Calculated properties

We ran ωB97X-D3(BJ) on the gas-phase reaction Ga(C2H5)2I + HI → Ga(C2H5)I2 + C2H6 and found that its length of the newly formed Ga–I bond in the first product is 2.46 Å, its Mayer's bond order for the new gallium-iodine bond in the first-listed product is 1.13, its first product's Hirshfeld charge on gallium is 0.39 e, its length of the new hydrogen–carbon bond in the second reaction product is 1.10 Å and its Mayer bond index for the H-C bond formed in the second product is 0.98. When a substitutional scandium impurity at the aluminum site neighboring a substitutional germanium impurity at the aluminum site (Sc_Al–Ge_Al) in 2H-AlN (charge 0, spin 1/2, about C1 symmetry, nucleus: Al with 4 N at 1.88 to 1.89 Å, 3.17 Å from the atom with the most spin) is calculated with HSE06 hybrid DFT (remark: this charge is never the stable one), the ²⁷Al nuclear quadrupole coupling constant (NQCC) is 1.70 MHz, the η_EFG is 0.32, the local spin population from Voronoi analysis is 0.013 electrons, the s contribution to the site's PAW-sphere spin magnetisation is 0.003 electrons, the p-orbital spin population in the atom's PAW sphere is 0.004 electrons and the d-orbital spin population in the atom's PAW sphere is 0.001 electrons. We ran DD-PBE0 on HSE06 geometries on Al on Hf's site next to N on O's site in HfO2 (Pca21) (charge +1, spin 1/2, on the O site with 3 Hf at a mean 2.10 Å, about C1 symmetry) (remark: the electron may be partly the host's own) and found that its sum of Al atomic spin populations is 0.00 electrons, its sum of Hf atomic spin populations is 0.01 electrons, its sum of N atomic spin populations is 0.81 electrons and its sum of O atomic spin populations is 0.19 electrons. We ran r2SCAN meta-GGA on an O atom (bonded to 3 Ga; 2.82 Å from the defect) at interstitial H (charge -1; as a hydroxyl; nearest metals Ga at 2.5 Å, Ga at 2.5 Å, Ga at 2.6 Å, Ga at 2.6 Å and Ga at 2.9 Å) in amorphous In-Ga oxide (In:Ga = 1:5) (remark: not checked against measurements; a learned potential made the glass; metals trap two of the electrons, and in HSE06 such forms are almost never as stable as charge +1; includes a lasting rearrangement of the glass; without the cell's charged background, about 0.2 eV higher per unit of positive charge; with the core hole its sign may differ) and found that its initial-state O 1s core-level binding energy shift relative to the O average in the defect-free film is 0.06 eV and its initial-state O 1s core-level shift (CLS) from the same atom's binding energy in the pristine structure is -0.10 eV. When an oxygen-site vacancy (V_O) in θ-Al2O3 (on the O site with 3 Al neighbours at a mean 1.79 Å, net spin 1 μB at charge +1 and 0 μB at charge 0, in a metastable form at charge +1) is calculated with DD-r²SCAN (remark: one charge is never the lowest (negative U); such values missed their lab check), the Franck–Condon energy EFC in final charge state +1, from the ground-state geometry of initial charge state 0 is 1.60 eV, the HR factor, q = +1, starting at the q = 0 geometry is 29, the effective vibrational quantum ħΩ at charge +1 along the generalized coordinate Q between charge states +1 and 0 is 47 meV, the Franck–Condon energy EFC in final charge state 0, from the ground-state geometry of initial charge state +1 is 1.65 eV, the HR factor, q = 0, starting at the q = +1 geometry is 28 and the effective vibrational quantum ħΩ at charge 0 along the generalized coordinate Q between charge states +1 and 0 is 53 meV. When WCl5 on the clean Ti-terminated TiN(111) surface (coverage 1.08 per nm², intact) is calculated with rev-vdW-DF2 (remark: at best metastable, as a reacted form is lower in r2SCAN+rVV10), the shortest adsorbate–surface W–Ti distance is 2.55 Å. When decomposition of Mo(C6H6)2* to Mo(C6H6)* + C6H6* on t-MoSi2(112) with Si termination and a precoverage of 3.6 N(CH3)2/nm² (1.65 nm² cell) is calculated with optB88-vdW//rev-vdW-DF2 (remark: the same calculation in rev-vdW-DF2 missed its lab check on clean surfaces' barriers; the barrier may be too high, as the path starts above the reactants' lowest state; the clean surface's value is doubtful; only an estimate, as no saddle converged; it binds differently on the clean surface), the ETS(covered) − ETS(clean), both relative to the gas phase is 0.30 eV. When I on C's site in C (Fd-3m) is calculated with DD-RSH-CAM, the highest thermodynamically stable charge state is 3 e and the q_min (lowest stable charge state) is -1 e. When a Janus MoSSe homobilayer with atomic sequence Se-Mo-S-S-Mo-Se and stacking sequence AbA BcB from bottom to top (at -2% biaxial strain, sites lettered from the bottom, anions in capitals) is calculated with rev-vdW-DF2 with spin-orbit coupling (remark: not checked against measurements), the theoretical band-gap energy is 1.0 eV. When the reaction Fe* + 3 F* + 2 Sn(acac)2(g) → Fe vacancy + FeF(acac)2(g) + 2 SnF(acac)(g) at a top Fe atom (originally bonded to 5 F) on fivefold site of FeF3(01-12) (1.33 nm² cell) is calculated with HSE06-D3(BJ)//r²SCAN+rVV10 (remark: r2SCAN+rVV10 missed its lab check on which materials etch), the net reaction energy per atom removed is 2.74 eV. When the reaction Si(CH2Cl)(CH3)2-OSiH3 + OH⁻ (aqueous Si–O cleavage, cluster model for silylated oxides or low-k films) (3 further explicit waters, etchant at 1 mol/L, associative path) is calculated with ωB97M-V/C-PCM//B3LYP-D4 (remark: this method missed its lab check), the G_rel of the reactant complex (RC) at 25 °C, with the infinitely separated reactants set to zero is 40.2 kJ mol⁻¹, the Gibbs energy of activation Δ‡G for TS1 measured from the isolated reactants (formation of the Si-O bond, 25 °C) is 60.8 kJ mol⁻¹, the ΔGIM relative to the sum of the isolated reactants (adduct intermediate, T = 25 °C) is 47.5 kJ mol⁻¹, the ΔG‡(TS2) with respect to the separated reactants for Si–O bond scission at 25 °C is 55.8 kJ mol⁻¹ and the free energy of the product complex with respect to the isolated reactants at 25 °C is -0.9 kJ mol⁻¹. When an O atom (bonded to 3 In and 1 Ga at 1.90 to 2.38 Å) in In-Ga-Zn oxide (amorphous, 3:1:1 metal atomic ratio) (defect-free, quenched sample 6) is calculated with HSE06 on r²SCAN geometries (remark: such values missed their lab check; a learned potential made the glass), the NQCC C_Q for ¹⁷O is 2.39 MHz. When an O atom (neighbours Ga at 1.83 Å (which has 4 O), Ga at 1.87 Å (4 O), Zn at 2.04 Å (5 O); 2.43 Å from the defect) at interstitial H (charge -1; as H on metal; nearest metals Ga at 1.5 Å, Zn at 2.2 Å, Ga at 2.7 Å, Ga at 3.0 Å and Ga at 3.3 Å) in amorphous Ga-Zn oxide (Ga:Zn = 5:1) is calculated with HSE06 ΔSCF on r²SCAN geometries (remark: not checked against measurements; a learned potential made the glass; usually not the lowest form at this charge; includes a lasting rearrangement of the glass; without the cell's charged background, about 0.2 eV higher per unit of positive charge), the ΔBE(O 1s) relative to the O mean in the defect-free film is -0.22 eV. When the reaction Ge-Ge + CH3OH → Ge-OCH3 + H-Ge of one molecule with one Ge-Ge bond in vitreous GeSe (at one 2.72 Å bond picked as typical, with the attacked Ge bonded to 2 Se and 1 Ge, and the leaving Ge to 2 Se and 2 Ge at angles of 114°, 115° and 127° to the bond) is calculated with rev-vdW-DF2 on r²SCAN+rVV10 geometries (remark: the same calculation in r2SCAN+rVV10 missed its lab check on reaction energies; a learned potential made the glass; includes a lasting rearrangement of the glass), the ΔrE relative to the infinitely separated molecule and glass, negative if exoergic is 1.22 eV. We ran r²SCAN + Kubo-Greenwood on PBEsol geometries on randomly placed W atoms on Ni sites in NiSi2 (Fm-3m) (2.9 per 100 lattice sites, or 9% of the Ni sites, atoms at rest, averaged over directions) and found that its ρ0 is 70.7 μΩ cm and its ratio of residual resistivity ρ0 to defect content is 24 μΩ cm per % of sites. We ran RPBE on r²SCAN geometries on Zn on Ru's site in RuTi (Pm-3m) (rich limits set by the pure elements or spontaneous vacancies, ignoring other compounds) (remark: not checked against measurements) and found that its defect formation energy of dissolved Zn, Ru-rich chemical potentials, bulk Zn reference is 1.36 eV and its defect formation energy of dissolved Zn, Ti-rich chemical potentials, bulk Zn reference is -0.12 eV.